Simulation summary

[DFT (PBEsol)] Fe₃Pt₅CoNi (No. 6): density of states within about 0.2 eV of the Fermi level = 0.885 states/eV per atom, spin polarisation near the Fermi level = -50.36 %, largest spin moment on one atom = 2.942 μB
[WC] RuPdGe₂Si₂ (No. 166): density of states within about 0.2 eV of the Fermi level = 0.430 states/eV per atom
[HSE06 hybrid DFT] SiAl2C (R-3m): density of states within about 0.2 eV of the Fermi level = 0.175 states/eV per atom, mean Fermi velocity = 10.85 10⁵ m/s
[DFT (PBEsol)] CaCuFeGe2 (I-4m2), +1.2% biaxial strain in the (001) plane (remark: not the ground state): density of states within about 0.2 eV of the Fermi level = 0.677 states/eV per atom, spin polarisation near the Fermi level = -31.73 %, largest spin moment on one atom = 2.010 μB, energy relative to the unstrained cell = 1.429 meV/atom, mean in-plane stress, positive in tension = 1.362 GPa
[r2SCAN meta-GGA] ZrRuMnAl (No. 216), +1.6% [001] uniaxial strain: density of states within about 0.2 eV of the Fermi level = 0.776 states/eV per atom, mean Fermi velocity = 2.762 10⁵ m/s, spin polarisation near the Fermi level = -32.80 %, largest spin moment on one atom = 3.410 μB
[DFT-LDA] Pt₃Se₄Te₂ (No. 8), under 4.5 GPa: density of states within about 0.2 eV of the Fermi level = 0.337 states/eV per atom
[r2SCAN meta-GGA] MoCo₃ (No. 139): density of states within about 0.2 eV of the Fermi level = 0.713 states/eV per atom, mean Fermi velocity = 3.229 10⁵ m/s, spin polarisation near the Fermi level = -29.63 %, largest spin moment on one atom = 1.490 μB
[vdW-DF2] CaMg₂Ir (No. 63): density of states within about 0.2 eV of the Fermi level = 0.419 states/eV per atom
[HSE06 hybrid DFT] Zn2In2GaGe (P1), +1.6% biaxial strain in the (001) plane (remark: doubtful: this method may have relaxed the cell to another structure than the given one): density of states within about 0.2 eV of the Fermi level = 0.319 states/eV per atom, energy relative to the unstrained cell = 2.651 meV/atom, mean in-plane stress, positive in tension = 1.133 GPa
[DFT (PBEsol)] Co7Ni2Cu (P3m1), -3.6% uniaxial strain along [0001]: density of states within about 0.2 eV of the Fermi level = 0.853 states/eV per atom, spin polarisation near the Fermi level = -61.28 %, largest spin moment on one atom = 1.589 μB, energy relative to the unstrained cell = 16.60 meV/atom, uniaxial stress, positive in tension = -14.25 GPa
[HSE03] SrYMg₄Pt₂ (No. 38), +1% [100] uniaxial strain: density of states within about 0.2 eV of the Fermi level = 0.478 states/eV per atom
[TM] NbMoN₂ (No. 187): density of states within about 0.2 eV of the Fermi level = 0.461 states/eV per atom, mean Fermi velocity = 4.765 10⁵ m/s
[r2SCAN meta-GGA] Sc2ZrTaN4 (P2/m): density of states within about 0.2 eV of the Fermi level = 0.274 states/eV per atom
[rVV10] Au₄Ag₂Bi₃ (No. 12), at the lattice parameters of Au₄Ag₂In₃: density of states within about 0.2 eV of the Fermi level = 0.361 states/eV per atom
[MS-PBEl] LaNiCuSi₂ (No. 129): density of states within about 0.2 eV of the Fermi level = 0.375 states/eV per atom
[SOGGA11] delafossite PtCoO₂, +3.38% [11̄00]/[0001] shear strain: density of states within about 0.2 eV of the Fermi level = 0.178 states/eV per atom, mean Fermi velocity = 6.203 10⁵ m/s, energy relative to the unstrained cell = 2.720 meV/atom, shear stress = 2.530 GPa
[DFT (PBEsol)] Sr₃Tl (No. 123) (remark: doubtful): density of states within about 0.2 eV of the Fermi level = 0.996 states/eV per atom, Poisson's ratio (Hill average) = 0.230, transverse speed of sound in a polycrystal = 1.616 km/s, elastic Debye temperature = 152.8 K
[r2SCAN+D3(BJ)-ATM+SOC] phi-AgIn2 (I4/mcm), +0.5% uniaxial strain along [110]: density of states within about 0.2 eV of the Fermi level = 0.379 states/eV per atom
[DFT (PBEsol)] Hf₂Rh (No. 139), at the lattice parameters of Ti₂Rh: density of states within about 0.2 eV of the Fermi level = 0.533 states/eV per atom, mean Fermi velocity = 4.537 10⁵ m/s
[DFT-LDA] YIrSi3 (I4mm): density of states within about 0.2 eV of the Fermi level = 0.293 states/eV per atom
[r2SCAN+rVV10] VPt₂Se₅Te (No. 156): density of states within about 0.2 eV of the Fermi level = 0.352 states/eV per atom, spin polarisation near the Fermi level = 63.72 %, shear modulus (Hill average) = 18.89 GPa, Young's modulus (Hill average) = 49.38 GPa, elastic constant C11 = 123.2 GPa, elastic constant C12 = 75.12 GPa
[MS-B86bl] SrRhO₃ (No. 194): density of states within about 0.2 eV of the Fermi level = 0.455 states/eV per atom
[HSE06 hybrid DFT] RuRhCo₄ (No. 12) (remark: doubtful: the cells may be in different spin or electronic states, so their differences needn't come from the stated change): density of states within about 0.2 eV of the Fermi level = 0.308 states/eV per atom, spin polarisation near the Fermi level = -11.59 %, largest spin moment on one atom = 2.235 μB
[HSE03] Pd₃Mn₇ (No. 12), at the lattice parameters of Pd₃Ni₇: density of states within about 0.2 eV of the Fermi level = 0.414 states/eV per atom, spin polarisation near the Fermi level = -48.84 %, largest spin moment on one atom = 3.929 μB